Computed values

Compound & Space group & System & Method & Result \\
\hline
tetragonal BaSrZr$_2$O$_6$ & P4/mmm, No. 123 & at 4 GPa & DFT (PBE) & a 4.170 Å; c-axis length 8.339 Å; volumetric mass density 5.763 g/cm^3; average distance from each atom to its closest neighbor 2.248 Å; minimum first-shell distance around Zr 2.057 Å; maximum first-shell bond length around zirconium 2.113 Å \\
W3VS7Se & P3m1 & - & rev-vdW-DF2 & a 3.185 Å; c-axis length 24.66 Å; volumetric mass density 6.944 g/cm^3; average distance from each atom to its closest neighbor 2.412 Å \\
orthorhombic GeSiCSn & Pmm2, No. 25 & - & DFT (r2SCAN) & a 3.255 Å; cell parameter along the b axis 3.955 Å; c-axis length 5.579 Å; volumetric mass density 5.351 g/cm^3; average distance from each atom to its closest neighbor 2.118 Å \\
hexagonal CaGd$_3$Pt$_2$Si$_6$ & P6/mmm, No. 191 & - & PBE+U & a 9.438 Å; c-axis length 4.182 Å \\
orthorhombic WRu$_3$O$_8$ & Cmmm, No. 65 & - & DFT (PBE) & a 6.658 Å; cell parameter along the b axis 6.763 Å; c-axis length 5.820 Å; volumetric mass density 7.794 g/cm^3; average distance from each atom to its closest neighbor 1.948 Å \\
GeSiO4 & Cmmm & - & DFT (PBEsol) & a 6.064 Å; cell parameter along the b axis 6.130 Å; c-axis length 2.782 Å; volumetric mass density 5.290 g/cm^3; average distance from each atom to its closest neighbor 1.808 Å \\
hexagonal MgCo$_6$Ge$_3$Si$_3$ & P$\bar{6}$m2, No. 187 & at 3 GPa & DFT (PBE) & a 4.970 Å; c-axis length 7.518 Å; volumetric mass density 7.023 g/cm^3; average distance from each atom to its closest neighbor 2.373 Å \\
monoclinic GeSi$_3$O$_8$ & C2, No. 5 & - & DFT (r2SCAN) & a 7.059 Å; cell parameter along the b axis 7.051 Å; c-axis length 6.929 Å; volumetric mass density 2.743 g/cm^3; average distance from each atom to its closest neighbor 1.626 Å; β (conventional cell) 90.22 ° \\
monoclinic TaNb$_3$As$_2$Bi$_2$ & Cm, No. 8 & (010) in-plane biaxial strain of -1.5% & DFT (PBEsol) & a 12.22 Å; cell parameter along the b axis 3.650 Å; c-axis length 7.258 Å; volumetric mass density 10.99 g/cm^3; average distance from each atom to its closest neighbor 2.647 Å; minimum first-shell distance around Ta 2.559 Å \\
WMo3S8 & Imm2 & -1.5% uniaxial strain along [100] & PBE+D3(BJ) & a 3.103 Å; cell parameter along the b axis 24.21 Å; c-axis length 5.474 Å; volumetric mass density 5.881 g/cm^3; average distance from each atom to its closest neighbor 2.393 Å; minimum first-shell distance around S 2.391 Å \\
TaZrSi2O8 & Amm2 & at 1.5 GPa & DFT (PBEsol) & a 3.651 Å; cell parameter along the b axis 5.896 Å; c-axis length 12.01 Å; volumetric mass density 5.864 g/cm^3; average distance from each atom to its closest neighbor 1.856 Å; ⟨d⟩ from the Ta site to its 4 NNs 1.922 Å \\
orthorhombic CoNi$_3$B$_2$ & Fmm2, No. 42 & - & DFT (PBEsol) & a 4.185 Å; cell parameter along the b axis 6.952 Å; c-axis length 6.965 Å; volumetric mass density 8.412 g/cm^3; average distance from each atom to its closest neighbor 2.100 Å; minimum first-shell distance around Co 2.100 Å \\
rhombohedral Ga$_3$AlO$_6$ & R3, No. 146 & (0001) in-plane biaxial strain of +2% & DFT (PBE) & a 5.101 Å; c-axis length 13.33 Å; volumetric mass density 5.510 g/cm^3; average distance from each atom to its closest neighbor 1.950 Å; minimum first-shell distance around Al 1.922 Å; maximum first-shell bond length around aluminum 2.004 Å \\
rhombohedral Y$_3$Sc$_4$N$_7$ & R3m, No. 160 & - & DFT (r2SCAN) & a 3.306 Å; c-axis length 56.66 Å; volumetric mass density 5.059 g/cm^3; average distance from each atom to its closest neighbor 2.324 Å \\
orthorhombic GaAl$_2$B$_2$As$_5$ & Imm2, No. 44 & uniaxially strained by -1% along [100] & DFT (r2SCAN) & a 3.687 Å; cell parameter along the b axis 3.734 Å; c-axis length 27.32 Å; volumetric mass density 4.590 g/cm^3; average distance from each atom to its closest neighbor 2.281 Å; minimum first-shell distance around As 2.168 Å \\
orthorhombic MoPtNiAl$_3$ & Amm2, No. 38 & uniaxially strained by -2.4% along [100] & DFT (r2SCAN) & a 3.396 Å; cell parameter along the b axis 3.957 Å; c-axis length 12.27 Å; volumetric mass density 8.671 g/cm^3; average distance from each atom to its closest neighbor 2.592 Å; minimum first-shell distance around Mo 2.608 Å \\